Within PBEsol, Fe3Si (Fm-3m) (-2.4% uniaxial strain along [001], other dimensions held) is found to have a lowest zone-center optical phonon frequency (negative if imaginary) of 274.9 cm⁻¹.